Simulation summary

At the transition-state theory on r2SCAN+rVV10 (no better than guessing on published processes) level, the initial uptake of Mo(CO)6 with no inhibitor on TiN(111) with a full O layer on the sites of the next N layer and one third of the O terminated by H, versus amorphous SiO2 (4.1 OH/nm²) (precursor supplied at 10 Pa) (remark: this method missed its lab check on sticking probabilities; first steps on ideal surfaces, not a film's selectivity; one patch of a glass that a learned potential made; the slab has a lower form; this approach missed its lab check on selectivity; uptake on oxidised TiN may be too low) shows a log10 of the uptake rate on oxidised TiN over that on SiO2 at 150 °C of -4.4, a log10 of the uptake rate on oxidised TiN over that on SiO2 at 250 °C of -3.4 and a log10 of the uptake rate on oxidised TiN over that on SiO2 at 350 °C of -2.8.